Calculated properties

Compound; Case; Functional; Remark; Result
Al2O3 on In-terminated InAs(001); "O atom (bonded to 2 Al at 1.72 to 1.74 Å with an angle of 126°; 5.6 Å into the amorphous Al2O3 from the interface) in a stack"; r2SCAN ΔSCF on HSE06 geometries; "atoms' shifts narrowly missed their lab check; one small model of the interface"; ΔBE(O 1s) vs. the amorphous Al2O3 interior mean -1.02 eV
amorphous Ga-Zn-O with Ga:Zn = 5:1; "O atom (neighbours Ga at 1.93 Å (which has 5 O), Ga at 1.93 Å (4 O), Ga at 2.00 Å (5 O); 2.69 Å from the defect) at an O vacancy holding one H (charge +1; as H on metal; the missing O was bonded to 3 Ga; nearest metals Ga at 1.8 Å, Ga at 2.2 Å, Ga at 2.4 Å, Ga at 3.3 Å and Ga at 3.5 Å)"; r2SCAN ΔSCF; "not checked against measurements; a learned potential made the glass; without the cell's charged background, about 0.2 eV higher per unit of positive charge"; O 1s chemical shift in binding energy, referenced to the average of all O sites in the defect-free film 0.25 eV
clean Cu(111) surface; O atom (bonded to C, and to Cu of the surface) of intact adsorbed acetone, surface coverage 1.14 nm⁻²; RPBE ΔSCF on r2SCAN+rVV10 geometries; not checked against measurements; core-level O 1s binding-energy shift (relative to O bonded to C in gaseous acetone, after adding the adsorbate-free surface's work function) -1.42 eV
SiO2 on Si(111) (model 2); "O atom (bonded to 2 Si at 1.62 to 1.66 Å with an angle of 126°; 0.1 Å into the Si from the interface) in a stack"; r2SCAN ΔSCF on HSE06 geometries; "atoms' shifts narrowly missed their lab check; one small model of the interface; includes this model's interface dipole"; ΔBE(O 1s) vs. the amorphous SiO2 interior mean -1.32 eV
α-cristobalite SiO2(101) slab terminated by 2.4 Me3SiO and 2.4 OH groups per nm² of surface; "O atom (in a molecule with no bond to the surface; bonded to H and C; accepting an H bond from O, donating an H bond to O) of intact adsorbed MeOH, surface coverage 0.61 nm⁻²"; r2SCAN ΔSCF on r2SCAN+rVV10 geometries; "not checked against measurements; one of several forms of this termination"; "O 1s core-electron binding energy shift (ΔCEBE) relative to O bonded to H and C in an isolated methanol molecule -1.28 eV; initial-state part of the O 1s shift (relative to O bonded to H and C in gaseous MeOH) 0.21 eV; final-state (screening) part of the O 1s shift (relative to O bonded to H and C in gaseous MeOH) -1.49 eV"
amorphous InGaZnO4; "O atom (neighbours Zn at 1.87 Å (which has 4 O), Ga at 1.89 Å (4 O), In at 2.21 Å (6 O); 2.16 Å from the defect) at an O vacancy holding two H (charge 0; as two H on metals; the missing O was bonded to 1 In and 2 Ga; nearest metals Ga at 2.0 Å, Ga at 2.0 Å, In at 2.4 Å, Zn at 2.9 Å and Zn at 3.0 Å)"; r2SCAN ΔSCF; "not checked against measurements; a learned potential made the glass"; O 1s chemical shift in binding energy, referenced to the average of all O sites in the defect-free film -0.21 eV
monoclinic HfO2(001) film on an amorphous SiO2 substrate; "O atom (bonded to 1 H at 0.98 Å and 3 Hf at 2.13 to 2.55 Å; bonded to the added H; 3.1 Å into the monoclinic HfO2 from the interface) at an O vacancy with added 2 H (charge +4; 1.6 Å into the monoclinic HfO2 from the interface) in a stack"; r2SCAN ΔSCF on HSE06 geometries; "atoms' shifts narrowly missed their lab check; one small model of the interface; the passivant doesn't stay bonded at the defect"; ΔE_B(O 1s) relative to the same atom in the defect-free system 3.39 eV
HfO2(-111) (monoclinic, clean surface); O atom (bonded to C, and to Hf of the surface) of intact adsorbed acetic acid, surface coverage 0.76 nm⁻²; HSE06 ΔSCF on r2SCAN+rVV10 geometries; "not checked against measurements; at best metastable, as a reacted form is lower"; O 1s binding energy shift relative to O bonded to C in gas-phase AcOH -1.98 eV